Calculated properties

| Formula | Functional | Activation barrier from the separately adsorbed reactants [eV] |
|---|---|---|
| the reaction cyclo[CCCH2CH2CHCHCH2CH2]* + O* → cyclo[CCCH2CH2CCHCH2CH2]* + OH* on Ir(100) | RPBE//rev-vdW-DF2 | 1.09 |